Task: estimate the PBE+D3(BJ) result for the neutral point defect Cs$_\text{i}$ in ZnCdCs$_6$Br$_{10}$ [No. 121] (36-atom cell).
Answer: computed widest gap near the Fermi level 2.254 eV and computed gap between filled and empty levels 0.321 eV

Q: What does PET-OMat-S (machine-learned potential) give for In3Ga2Al3P3N5 [Cm]?
A: The formation energy is -0.32 eV/atom.

Q: What does PBEsol give for the (111) surface plane of Ag (7.0 Å film)?
A: The mean distance to the nearest neighbour is 2.852 Å, the distance between the film's outermost nuclei is 4.646 Å and the shortest distance between two atoms is 2.852 Å.

Task: estimate the HSE06@PBE result for the (11$\bar{2}$0) surface plane of NaYOS [No. 156] (6.4 Å film).
Answer: computed smallest direct gap 3.848 eV

Q: What does PBEsol give for the (100) surface plane of Pb$_5$S$_2$Se$_2$Te [No. 107] (4.3 Å film)?
A: The electron affinity is 3.34 eV.

Q: What does r2SCAN+D4 give for Al$_2$Ga$_2$SiO$_8$ [No. 12]?
A: The mean electron effective mass is 0.36 m_e.

Q: What does LAK give for the (110) surface plane of GaSb (10.8 Å film)?
A: The ionization energy is 4.63 eV.
Measurements on it find an ionisation energy of 4.76 eV (single crystal, (110) face, photoelectric threshold).

Task: estimate the LDA result for ordered Ge$_{1.5}$Si$_{1.5}$N$_4$ [No. 6].
Answer: lattice constant a 7.783 Å, lattice constant b 2.979 Å and lattice constant c 7.808 Å

Q: What does r2SCAN give for the point defect Mo$_\text{Nb}$ in Nb$_2$CIn MAX phase (1 in 16)?
A: The density of states within about 0.4 eV of the Fermi level is 0.435 states/eV per atom.

Task: estimate the HSE06@PBE result for the (11$\bar{2}$0) surface plane of ordered Al$_{0.5}$In$_{0.5}$N [No. 160] (8.2 Å film).
Answer: electron affinity 4.09 eV

Q: What does LDA give for the (110) surface plane of NiCoGeSi [No. 25] (6.7 Å film) (remark: doubtful: it includes the strain energy of another functional's geometry)?
A: The surface energy is 1.41 J/m2.

Q: What does PBE+D3(BJ) give for an atomically thin sheet of NbO$_2$ [No. 194] (1 layer)?
A: The cleavage energy is 0.47 J/m2.

Q: What does HSE06 give for the (001) surface of rock-salt LiCl [Fm-3m] (12.9 Å film)?
A: The ionization energy is 8.06 eV.

Task: estimate the PBE result for the (110) surface plane of PbAg [No. 221] (7.8 Å film).
Answer: mean distance to the nearest neighbour 3.122 Å, distance between the film's outermost nuclei 5.311 Å and shortest distance between two atoms 3.069 Å

Q: What does rev-vdW-DF2 give for an atomically thin sheet of B$_2$CTe [No. 156] (2 layers) (remark: doubtful)?
A: The work function is 3.26 eV.

Q: What does LDA give for the (110) surface plane of GaAs (6.1 Å film) (remark: doubtful: it includes the strain energy of another functional's geometry)?
A: The surface energy is 0.83 J/m2.
Measurements on it find a surface energy of 0.86 J/m² (zinc-blende, (110) face).

Q: What does PBEsol give for MoReP$_2$As$_2$ [No. 1]?
A: The lattice constant a is 3.106 Å, the lattice constant b is 5.231 Å, the lattice constant c is 5.910 Å, the density is 8.858 g/cm³, the mean distance to the nearest neighbour is 2.355 Å and the mean distance from Re to its 7 nearest neighbours is 2.512 Å.

Task: estimate the PBEsol result for a film with its surfaces parallel to the (311) planes of Al (about 11 Å thick, with In for the outermost Al).
Answer: mean distance to the nearest neighbour 2.829 Å, height between the outermost atoms 10.36 Å and distance from a replaced site to the nearest atom of the rest of the film 2.987 Å

Task: estimate the r2SCAN result for the (110) surface of Pt2AgZn [P4/mmm] (8.1 Å film) (remark: doubtful: it includes the strain energy of another functional's geometry).
Answer: surface energy 1.59 J/m2

Task: estimate the PBE result for the (010) surface of WMo [Cmmm] (4.5 Å film).
Answer: density of states within about 0.2 eV of the Fermi level 1.053 states/eV per atom

Task: estimate the LDA result for the point defect N$_\text{O}$ (site 2 of 2) in MgSeO [No. 146] (1 in 8) (remark: doubtful).
Answer: substitution energy 3.67 eV

Q: What does PBE give for the point defect Ge$_\text{Si}$ (next to 2 Si, 4 Ti and 3 Zr) in ordered Zr$_{0.5}$Ti$_{0.5}$Si [No. 31] (1 in 16)?
A: The substitution energy is 0.35 eV.

Q: What does PBEsol+U give for the point defect F$_\text{O}$ (site 1 of 2) in RuTiPb$_2$O$_6$ [No. 87] (8.33% F)?
A: The density of states within about 0.4 eV of the Fermi level is 0.345 states/eV per atom, the spin polarisation near the Fermi level is -47.57 %, the net spin moment of the cell is 2.977 μB and the largest spin moment on one atom is 0.865 μB.

Task: estimate the PBE+D4 result for the point defect Hg$_\text{Ag}$ (9-fold site) in Ag$_5$O$_6$I [No. 167] (1 in 10) (remark: doubtful: it includes the strain energy of another functional's geometry).
Answer: substitution energy -0.28 eV